Simulation summary

Formula  Space group  System  Method  Remark  Isotropic hyperfine parameter a for zirconium-91 [MHz]
monoclinic zirconium oxide  P21/c  F–F defect pair (F_i–F_O), charge +1, spin 1/2, on the O site with 3 Zr at a mean 2.09 Å, about C1 symmetry, nucleus: Zr with 6 O at 2.05 to 2.29 Å and 2 F at 2.25 to 2.30 Å, 2.29 Å from the atom with the most spin  DD-PBE0 on HSE06 geometries  the isotropic part is numerically unsure by about 3 MHz; the isotropic part lacks core polarization  6.04
hafnium zirconate (HfZrO4)  Pc  Pt-for-Hf substitution, polar orthorhombic phase, Hf and Zr in alternate (001) planes, charge +1, spin 1/2, about C1 symmetry, nucleus: Zr with 7 O at 2.01 to 2.38 Å, 2.38 Å from the atom with the most spin  DD-PBE0 on HSE06 geometries  hardly checked against measurements for such a metal; the isotropic part is numerically unsure by about 3 MHz; the isotropic part lacks core polarization  5.57